First-principles data

compound; space group; case; theory; remark; result
the reaction HCl* → Cl* + H* on Si-terminated PtSi(011) (axes b < a < c) precovered with 10.1 Si per nm²; -; 1.58 nm² cell; r2SCAN+rVV10//rev-vdW-DF2; not checked against measurements; reaction energy at infinite separation of the adsorbed species -1.65 eV
Na_Ta in a-Ta39Al14N47; -; mean across local environments, one per site; r2SCAN meta-GGA; a learned potential made the glass; "q_Bader(Na) 0.80 e; VB(Na) 6.8 Å^3; Na magnetic moment 0 μB; distance from Na to its nearest neighbor 2.21 angstrom"
non-crystalline TiSi2O6; -; reaction Si-O + H2O → Si-OH + H-O of one molecule with one Si-O bond, for one representative 1.61 Å Si–O bond, attacked Si coordinated by 4 O, leaving O by 2 Si, Si–O–Si angle 134°; rev-vdW-DF2 on r2SCAN+rVV10 geometries; "the same calculation in r2SCAN+rVV10 missed its lab check on reaction energies; a learned potential made the glass; other bonds change too; the search is unsure in glasses with a metal; the attacked bond doesn't fully break; counted from a lower form of the glass"; product-state energy with the free molecule plus empty glass as the zero of energy (negative = more stable) 0.27 eV
product complex of the vapor-phase ligand redistribution SnH2(CH3)2 + AlH3 → SnH3(CH3) + AlH2(CH3); -; spin multiplicity 1; ωB97X-D3(BJ); -; "Sn-C bond length (bond that breaks during the reaction) 4.04 angstrom; Mayer bond order for the tin–carbon bond that undergoes cleavage in the reaction 0.00; Al-H bond length (bond that breaks during the reaction) 1.90 angstrom; Mayer bond order for the aluminum–hydrogen bond that undergoes cleavage in the reaction 0.26; distance between the Sn and H atoms that become bonded in the reaction 1.76 angstrom; Sn–H Mayer BO (bond made in the reaction) 0.68"
SiO2 in a low-density amorphous state; -; reaction Si-O + H2 → Si-H + H-O of one molecule with one Si-O bond, for one representative 1.61 Å Si–O bond, attacked Si coordinated by 4 O, leaving O by 2 Si, Si–O–Si angle 125°; r2SCAN+rVV10; "this method missed its lab check on reaction energies; the glass is a bond-switching model"; product-state energy with the free molecule plus empty glass as the zero of energy (negative = more stable) 1.75 eV
Y_W in a-W39Si23N38; -; mean across local environments, one per site; r2SCAN meta-GGA; "not checked against measurements; a learned potential made the glass; some hops don't start from their lowest state; some hops differ from the host atom's; only 2 sites gave a value; sites were chosen for an easy hop of the host's atom"; "energy gained on bringing a W vacancy from far away to a neighbouring site -0.16 eV; difference in vacancy-mediated diffusion activation energy from W self-diffusion, taken as barrier difference less vacancy binding energy -0.58 eV"
one In atom filling a monovacancy 5.2 Å beneath the Mo(111) surface; -; -; BEEF-vdW on rescaled rev-vdW-DF2 geometries; the same calculation in rev-vdW-DF2 missed its lab check on pure metals; substitution energy of In for Mo (In referenced to gas-phase InH3 minus 3/2 H2, Mo to solid Mo) -0.49 eV
amorphous Ga-Zn oxide (Ga:Zn = 1:5); -; O atom (neighbours Zn at 1.94 Å (which has 4 O), Zn at 1.95 Å (4 O), Zn at 2.00 Å (4 O), Zn at 2.16 Å (5 O)), defect-free, quenched sample 7, 1 eV broadening, energy scale calibrated to ZnO's measured peak; r2SCAN with a full core hole; "not checked against measurements; a learned potential made the glass"; "absolute height of the 1st of 2 peaks in the oxygen K-edge absorption spectrum 1.11 Mb; σ_abs at O K-edge peak 2 of 2 0.46 Mb"
short-circuited Mo(110)/ZrO2(001)/Mo(110) capacitor with a polar Pca2_1 film; -; 8 cation planes thick, bcc Mo strained to fit the film, abrupt single-domain model, polarization counted from cubic fluorite, with 1 O removed for each outermost cation at its top interface; LDA on r2SCAN+rVV10 geometries; "not checked against measurements; an energy is sensitive to the k-mesh"; [E(P↑) − E(P↓)]/A 0.17 J/m2
(110) facet of ZnF2; -; ligand transfer F* + SiCl(CH3)3 → Cl* + SiF(CH3)3, which hands Cl to a top Zn atom (originally bonded to 5 F), 1.65 nm² surface cell; r2SCAN+rVV10; not checked against measurements; "relative energy of the most stable bound configuration found, referenced to the separated reactants -1.90 eV; ΔE (most strongly bound state found → separated products) 1.22 eV"
zinc-blende GaP; F-43m; Sb on Ga's site, charge -1, spin 1/2, about C3v symmetry, nucleus: Sb with 3 P at 2.59 Å, part of the defect and with the most spin; r2SCAN on HSE06 geometries; -; "¹²¹Sb quadrupolar coupling constant CQ 385 MHz; Voronoi spin population of the atom 0.326 electrons"
the aqueous cleavage of the Si-N bond of SiF-NH at a corner of the cage Si4(NH)6, whose other corners bear H (a cluster model of silicon nitride) by water (helped by H3PO4); -; 3 further explicit waters, etchant at 1 mol/L, associative path; PBE0-D3(BJ)/SMD//B3LYP-D4; this method missed its lab check; relative free energy at 25 °C of the adduct formed as the second intermediate, with the sum of the isolated reactants set to zero -28.2 kJ/mol
molybdenum disilicide (MoSi2); I4/mmm, No. 139; interstitial Cr diffusion; r2SCAN meta-GGA; -; "Bader charge of Cr in the lowest-energy configuration -0.59 e; μ(Cr) in the lowest-energy state 0 μB; ΔV_rel (ground state) 20.9 Å^3; shortest Cr-Si distance in the lowest-energy state 2.14 angstrom; shortest Cr-Mo distance in the lowest-energy state 2.31 angstrom"
bare monoclinic HfO2(-111); -; "surface O atom (bonded to Hf, and to Hf of the adsorbate; 0.6 Å above the adsorbate-free surface's top heavy atom) beside the adsorbed product of the step Hf(NMe2)3* → Hf(NMe2)2* + NMe2* (earlier: Hf(NMe2)4 dissociates at its bond to NMe2), coverage 0.76 per nm²"; PBEsol ΔSCF on r2SCAN+rVV10 geometries; "its lab check passed, but had no case like this; the product may have lower forms"; "EB(O 1s) (adsorbate-free surface E_vac = 0, calibrated to one experimental line) 535.04 eV; ΔEB(O 1s) relative to the substrate line -0.61 eV"
β-gallium oxide; -; Bi at the Ga position (Bi_Ga), 6-coordinate Ga site, mean Ga–O bond length 2.00 Å, spin-only moments 0 μB (charge +2) and 1 μB (charge +1); DD-r2SCAN; "from an extrapolated curve; such barriers missed their lab check, and real ones can be far lower"; classical e⁻ capture barrier (CCD curve crossing, q_initial = +2) 0.48 eV
subsurface interstitial F under the Nb(110) surface; -; 1.6 F atoms/nm², most stable site 2.15 to 4.3 Å deep; rev-vdW-DF2; -; "maximal displacement magnitude among host atoms 0.54 angstrom; lattice distortion energy of the host 1.26 eV"
Gd-doped monoclinic HfO2 (P21/c) with Gd on 6.25% of cation sites and charge-compensating vacancies on 1.56% of O sites; -; on a (001) polar-phase template at -2% epitaxial strain, in its own energetically favored orientation, one Hf30Gd2O63 quasirandom configuration; r2SCAN+rVV10; not checked against measurements; relative energy (polar Pca2_1 film = 0) -12.0 meV per formula unit
amorphous indium gallium zinc oxide with an atomic ratio of In:Ga:Zn = 1:4:1; -; "O atom (bonded to 1 In, 2 Ga and 1 Zn; 2.57 Å from the defect) at an O vacancy holding one H (charge -1; as H on metal; the missing O was bonded to 2 Ga; nearest metals Ga at 1.9 Å, Ga at 2.3 Å, Zn at 2.6 Å, Ga at 2.9 Å and Zn at 3.0 Å)"; r2SCAN meta-GGA; "not checked against measurements; a learned potential made the glass; metals trap two of the electrons, and in HSE06 such forms are almost never as stable as charge +1; without the cell's charged background, about 0.2 eV higher per unit of positive charge; with the core hole its sign may differ"; "initial-state O 1s core-level binding energy shift relative to the O average in the defect-free film 0.12 eV; initial-state O 1s core-level shift (CLS) from the same atom's binding energy in the pristine structure 0.09 eV"
TaTiN2; I41/amd, No. 141; F bound to the Ta vacancy, neighbours of F: 6 N, 2 Ta, 1 Ti, one host Ti hopped from its site into a site of Ta, vacancy creation counted, F from F2 gas, removed Ta to the pure element; r2SCAN+rVV10 on rescaled r2SCAN geometries; "not checked against measurements; the real crystal is probably full of vacancies, unlike this ideal one"; "dissolution energy neglecting zero-point vibrations -1.10 eV; E_sol incl. r2SCAN ZPE -1.05 eV"
amorphous InGaZnO4 with 6.9 OH/nm²; -; band of the O-H stretch of hydrogen-bonded OH bonded to In and Zn (one mode per cell) at the reacting site after the step O-H* + O-AlMe2* → (O)2AlMe* + CH4 (earlier: AlMe3 monomer binds at O-H and loses Me as CH4), cell area 1.2 nm²; r2SCAN+rVV10; "such values missed their lab check in r2SCAN+rVV10; one small patch, and a learned potential made the glass; noisy force constants; the product may have lower forms; rough for a hydrogen-bonded group"; Morse-corrected vibrational frequency 3458 cm⁻¹
trinickel silicide (Ni3Si); Pm-3m, No. 221; Na at the Si position (Na_Si), chemical potentials bounded by the elemental phases or spontaneous vacancy formation, competing compounds not considered; PBEsol on r2SCAN geometries; not checked against measurements; "heat of solution of bulk sodium at the Ni-rich limit 2.34 eV; heat of solution of bulk sodium at the Si-rich limit 4.46 eV"
the reaction NiCp(NO)* → Ni(cyclo[CCHCHCHCH])(NO)* + H* on Ni-terminated δ-Ni2Si(100) (axes b < a < c) precovered with 4.8 I per nm²; -; 1.05 nm² cell; rev-vdW-DF2; this method missed its lab check on clean surfaces' barriers; "activation energy from the adsorbed reactant 1.34 eV; ETS − E(gas-phase reactant) -0.08 eV"
amorphous indium gallium zinc oxide with an atomic ratio of In:Ga:Zn = 3:1:1; -; O atom (bonded to 3 In and 1 Ga at 1.89 to 2.35 Å), non-defective cell, melt-quench realization 7; HSE06 on r2SCAN geometries; "such values missed their lab check; a learned potential made the glass"; ¹⁷O quadrupolar coupling constant C_Q -2.00 MHz
2H-aluminum nitride; -; Ru at the Al position (Ru_Al), charge -1, spin 1, about C3v symmetry, nucleus: Al with 4 N at 1.82 to 1.90 Å, 3.15 Å from the atom with the most spin, mean of 6 alike; PBEsol on HSE06 geometries; the ground state is unsure; "aluminum-27 nuclear quadrupole coupling eQV_zz/h -5.28 MHz; Voronoi spin population of the atom 0.025 electrons"
the reaction (CH3)3CNH2* → CH3C(CH2)(CH3)NH2* + H* on Ru(0001) precovered with 2.9 CH2CHCH2 per nm²; -; 1.02 nm² cell; RPBE//rev-vdW-DF2; -; TS energy shift, covered minus clean surface, gas-referenced 1.13 eV
hexagonal lanthanum oxide; P-3m1, No. 164; Sr-F pair (Sr_La–F_O), charge +1, spin 1/2, on the O site with 6 La at a mean 2.73 Å, about C1 symmetry, nucleus: La with 7 O at 2.29 to 2.82 Å, 2.82 Å from the atom with the most spin; r2SCAN on HSE06 geometries; "a lower, rearranged state exists; the isotropic part lacks core polarization"; "isotropic HFCC for lanthanum-139 -20.9 MHz; axial component T of the ¹³⁹La A-tensor (A∥ = a_iso + 2T) 6.95 MHz"
Ga-Zn-O in the amorphous phase (Ga:Zn at. ratio 5:1); -; Ga atom (bonded to 5 O at 1.86 to 2.17 Å), non-defective cell, melt-quench realization 5; HSE06 on r2SCAN geometries; "such values missed their lab check; a learned potential made the glass"; ⁷¹Ga quadrupole coupling constant (C_Q) -19.7 MHz
a shorted capacitor of polar (Pca21) ZrO2 (001) between W(110) electrodes; -; 10 cation planes thick, bcc W strained to fit the film, abrupt single-domain model, polarization counted from cubic fluorite; r2SCAN+rVV10; not checked against measurements; film-center-to-bulk ratio of out-of-plane polarization 104 %
bulk GaN (P63mc) in which chlorine occupies 2.78% of the nitrogen positions (impurity density 1.2×10²¹ cm⁻³); -; non-SOC calculation, ordered array of neutral impurities, host at its undoped r2SCAN lattice constants; LAK on r2SCAN geometries; not checked against measurements; number of free electrons donated by each dopant atom 2
Ni(111) with 1.2 F per nm² on its terrace; -; etch step *Ni + *F → NiF(g) (the Ni is an adatom, and takes F from the terrace), 0.83 nm² cell; RPBE//r2SCAN+rVV10; "not checked against measurements; a higher saddle may lie on the way"; "activation energy barrier 0.26 eV; reverse barrier from the adsorbed products 0.52 eV"
bare Ge(100), with buckled dimers (p(2×2)); -; "C atom (in C4H10AlO; bonded to 3 H and C; one of 2 alike) of the adsorbed product of the step AlMe2(OiPr) → AlMe(OiPr)* + Me*, coverage 0.78 per nm²"; PBEsol ΔSCF on r2SCAN+rVV10 geometries; "its lab check passed, but had no case like this; the product may have lower forms"; EB(C 1s) (adsorbate-free surface E_vac = 0, calibrated to one experimental line) 289.87 eV
dissociation of Si3H8* into SiH3SiH2SiH2* and H* on the Si-terminated NbSi2(10-12) surface precovered with 13.7 Si atoms/nm²; -; surface cell area 1.53 nm²; harmonic transition-state theory on rev-vdW-DF2; "this method missed its lab check on clean surfaces' barriers; the layer has a lower arrangement that the search missed"; "log10 of the forward rate constant in s⁻¹ at 200 °C 4.9; log10 of the forward rate constant in s⁻¹ at 300 °C 6.1; log10 of the forward rate constant in s⁻¹ at 400 °C 6.9; log10 of the reverse rate coefficient in s⁻¹ per surface site at 300 °C, for unit coverages of the reacting species -0.7; log10 of the reactive uptake coefficient per gas-surface collision at T = 300 °C -5.3"